1. wurtzite AlN with Y on 16.7% of the cation sites, with the dopants confined to every second basal plane, stress-free, Al40Y8N48 cell, uniform polarization reversal through the layered hexagonal structure: r2SCAN+rVV10 half the switched polarization along c 121.6 μC/cm², mean anion displacement between the two polarization states, relative to the cations 1.177 angstrom, Z* of an anion averaged over its travel -2.96 e
2. wurtzite AlN with 33.3% Y on the cation sublattice, -3% biaxially strained (0001) film, disorder represented by a single Al$_{32}$Y$_{16}$N$_{48}$ SQS, concerted polarization flip through the flat-layered hexagonal structure: DFT-LDA half the switched polarization along c 124.4 μC/cm²
3. wurtzite BeO with 16.7% Zn on the cation sublattice, zero external stress, single Be$_{40}$Zn$_8$O$_{48}$ SQS cell, concerted ferroelectric switching via layered hexagonal geometry: r2SCAN+rVV10 half the switched polarization along c 115.7 μC/cm², mean anion displacement between the two polarization states, relative to the cations 1.099 angstrom, Z* of an anion averaged over its travel -1.98 e
4. o-Hf$_{0.5}$Zr$_{0.5}$O$_2$ (Pca2₁, polar), -3% biaxially strained (011) film, disorder represented by a single Hf$_{16}$Zr$_{16}$O$_{64}$ SQS, concerted polarization flip via Pbcm as the oxygens pass between cations from one side of their plane to the other: DFT (PBEsol) (remark: not checked against measurements) half the switched polarization along c 65.2 μC/cm²